Calculated properties

HSE06 with spin–orbit coupling predicts that free carriers (electrons) in indium β-alumina (InAl11O17) has a Seebeck coefficient at 600 K (doping 1e+18 per cm³) of -708 μV/K, a Seebeck coefficient at 600 K (doping 1e+19 per cm³) of -509 μV/K, a Seebeck coefficient at 600 K (doping 1e+20 per cm³) of -311 μV/K and a Seebeck coefficient at 600 K (doping 1e+21 per cm³) of -111 μV/K.